DFT results

Mo6Ir [R-3]
functional: r2SCAN
bulk modulus: 285 GPa

Ni3Al2Si5 [I4/mmm], non-spin-polarized
functional: r2SCAN
formation energy: -0.26 eV per atom